Simulation summary

| Formula | Space group | Method | Result |
|---|---|---|---|
| Sn2AsTe | P-3m1 | r²SCAN+rVV10 | shear modulus 17.4 GPa; Young modulus 47.3 GPa; Poisson ratio 0.36; density 6.72 g/cm³; bulk modulus (K) 56.1 GPa; universal elastic anisotropy index 0.32 |
| Sn2GeSe3 | Immm | r²SCAN+rVV10 | interband contribution to ε_2 at 0.5 eV 17; interband contribution to ε_2 at 0.75 eV 17; interband contribution to ε_2 at 1 eV 26; interband contribution to ε_2 at 1.25 eV 31; interband contribution to ε_2 at 1.5 eV 39; interband contribution to ε_2 at 2 eV 45 |
| Ca2Ir2Zn3Al | Cm | r2SCAN | mean Bader atomic volume of calcium 14.2 Å3; mean Bader atomic volume of iridium 29.8 Å3; mean Bader atomic volume of zinc 18.3 Å3; mean Bader atomic volume of aluminum 11.7 Å3 |
| C26H29NO6 | P1 | r²SCAN+rVV10 shifted to the HSE06 gap | direct absorption onset at α = 1 μm⁻¹ 4.61 eV; calculated absorption onset energy minus bandgap 0.01 eV; direct absorption onset at α = 10 μm⁻¹ 4.93 eV; direct contribution to the absorption coefficient at 589 nm 0.00 per μm; ideal solar conversion efficiency of a 0.5 micron thick PV cell without phonon-assisted absorption 0.0 % |
| La2AgIn8 | P4/mmm | r2SCAN | E_f -0.45 eV per atom |
| C9H17NO2 | P-1 | r²SCAN+rVV10 | occupation n_2p per N atom 4.1; centroid of the occupied N 2p PDOS (E_VBM = 0) -4.87 eV |
| VFeZn | P3m1 | r2SCAN | Fermi-level DOS projected onto V 3d orbitals (per eV per V atom) 0.96; Fermi-level DOS projected onto Fe 3d orbitals (per eV per Fe atom) 0.34; Fermi-level DOS projected onto Zn 3d orbitals (per eV per Zn atom) 0.015 |
| ScHfAl | I4mm | r2SCAN | Fermi-level DOS projected onto Sc 3d orbitals (per eV per Sc atom) 0.83; Fermi-level DOS projected onto Hf 5d orbitals (per eV per Hf atom) 0.80; Fermi-level DOS projected onto Al 3p orbitals (per eV per Al atom) 0.30 |